Computed values

HfSiO<sub>4</sub> (space group I4<sub>1</sub>/amd, #141), pair made of a substitutional Y impurity at the Hf site and a substitutional La impurity at the Hf site, lowest-energy configuration for each charge state; DD-r2SCAN (remark: the supercell may bias an open shell's anisotropy; not checked against measurements); slope of the defect formation energy versus biaxial strain in the (001) plane (tensile positive) for charge state 0 -495 meV/%; lowest slope of formation energy vs. tensile strain among defect orientations, uniaxial stress along [100], charge 0 -236 meV/%; strain sensitivity of the defect formation energy under [100] uniaxial tensile stress, signed maximum over orientations (q = 0) -233 meV/%
theta-Al2O3 (space group C2/m), Mg on Al's site next to Mg on Al's site, in its lowest form at each charge; DD-r2SCAN (remark: the supercell may bias an open shell's anisotropy; not checked against measurements); slope of defect formation energy vs. (001) biaxial tensile strain, charge state +1, Fermi level at VBM -355 meV/%; strain coefficient of the formation energy for uniaxial stress along [100], tension positive, charge state q = +1, E<sub>F</sub> = VBM -135 meV/%
hexagonal La2O3 (space group P-3m1), Zr on La's site next to a vacancy of O, in its lowest form at each charge; r2SCAN (remark: the supercell may bias an open shell's anisotropy; not checked against measurements); slope of defect formation energy vs. (001) biaxial tensile strain, charge state +2, Fermi level at VBM 255 meV/%; dE_f/dε for uniaxial stress ∥ [100] (ε > 0 in tension, q = +2, E<sub>F</sub> = E<sub>VBM</sub>, min. over orientations) 48 meV/%; max. dE_f/dε over orientations (uniaxial stress ∥ [100], tensile ε > 0, q = +2, E<sub>F</sub> = E<sub>VBM</sub>) 51 meV/%
cubic Sc2O3 (space group Ia-3), Al on Sc's site next to a vacancy of Sc, in its lowest form at each charge; HSE06 (remark: the supercell may bias an open shell's anisotropy; not checked against measurements); min. slope of formation energy vs. (001) biaxial tensile strain across orientational variants of the defect, charge 0 35 meV/%; maximum dE_f/dε over defect orientations for biaxial tensile strain in the (001) plane, charge state 0 74 meV/%; lowest slope of formation energy vs. tensile strain among defect orientations, uniaxial stress along [110], charge 0 -25 meV/%; strain sensitivity of the defect formation energy under [110] uniaxial tensile stress, signed maximum over orientations (q = 0) 82 meV/%